DFT results

formula & symmetry & case & method & remark & result & experiment \\
\hline
Cu$_{2}$SnTe$_{3}$ & No. 44 & Pb substituting for Cu, 1 in 10 & DFT-LDA & - & electronic density of states near the Fermi level (within about 0.4 eV) 0.304 states/eV per atom & - \\
Hf$_{3}$CrAl$_{2}$C$_{2}$ & No. 156 & N substituting for C (next to 3 Cr and 3 Hf), 1 in 8 & DFT (PBEsol) & - & substitution energy -1.37 eV & - \\
(010) AuAlS$_{2}$ surface & No. 13 & 10.6 Å film & HSE03 & - & electron affinity 3.53 eV & - \\
LaYIrGa & Amm2 & (010) surface, 10.4 Å film & DFT (PBEsol) & - & electronic density of states near the Fermi level (within about 0.2 eV) 0.828 states/eV per atom & - \\
(001) Sc$_{2}$GaSn$_{3}$ surface & No. 141 & 22.6 Å film & HISS & - & computed E$_{gap}$ 0.00 eV & - \\
(010) In$_{4}$Bi surface & No. 12 & 9.4 Å film & HSE06 hybrid DFT & - & workfunction 3.92 eV & - \\
Fe3Co3Ni4 & P3m1 & - & DFT (PBEsol) & - & unit-cell parameter a 2.460 Å; lattice parameter c 20.21 Å & - \\
PtSn$_{4}$ & No. 68 & - & r2SCAN meta-GGA & doubtful & electronic density of states near the Fermi level (within about 0.4 eV) 0.353 states/eV per atom & - \\
Ag$_{2}$PbBr$_{4}$ & No. 12 & - & r2SCAN meta-GGA & - & unit-cell parameter a 12.67 Å; lattice parameter b 4.539 Å; lattice parameter c 7.885 Å & - \\
(010) Cr$_{3}$Pd$_{7}$ surface & No. 12 & 7.7 Å film & r²SCAN+rVV10 & not the ground state & electronic density of states near the Fermi level (within about 0.2 eV) 0.952 states/eV per atom; spin polarization near E$_{F}$ 69.07 %; max. atomic spin moment m$_{s}$ 3.841 μ_B & - \\
(311) Pd surface & - & 3.5 Å film & MEAM (force field) & - & E$_{surf}$ 1.56 J m⁻² & Pd (fcc, Fm-3m): mean surface energy 2.1 J/m² \\
(10$\bar{1}$1) Mo$_{2}$Al surface & No. 164 & 6.6 Å film & HSE12s & doubtful: it includes the strain energy of another functional's geometry & E$_{surf}$ 2.72 J m⁻² & - \\